Computed values

crystal; space group; functional; result
Sc4ZrZn; P4/mmm; DFT (r2SCAN); "V_zz(Zr) 2.74 ×10²¹ V/m²; Zr-site field-gradient asymmetry parameter 0.00; magnitude of the Zr quadrupole coupling constant 11.7 MHz; highest zero-field quadrupole resonance frequency of the Zr nuclei 3.50 MHz; V_zz(Zn) 0.10 ×10²¹ V/m²; Zn-site field-gradient asymmetry parameter 0.00"
Ag1 Cu2 Se4 Si1; I-42m; DFT (r2SCAN); "V_zz(Ag) 4.94 ×10²¹ V/m²; Ag-site field-gradient asymmetry parameter 0.00; V_zz(Cu) -0.36 ×10²¹ V/m²; Cu-site field-gradient asymmetry parameter 0.00; magnitude of the Cu quadrupole coupling constant 1.91 MHz; highest zero-field quadrupole resonance frequency of the Cu nuclei 0.953 MHz"